Calculated properties

Q: What does rev-vdW-DF2 give for the reaction Al(CH3CH(CH2)CH3)3* + TiCpCl3* → Al(CH3CH(CH2)CH3)3Cl* + TiCpCl2* on Al-terminated Al3Ti(110) (remark: this method puts whole depositions too far uphill)?
A: The reaction energy at infinite separation of the adsorbed species is -0.95 eV.